Computed values

Formula	Space group	Case	Method	dNN(La–S) at q = -3 [Å]	La off-site displacement, q = -3 [Å]
3R-MoS2	No. 160	point defect La_Mo	DD-RSH-CAM	2.70	0.05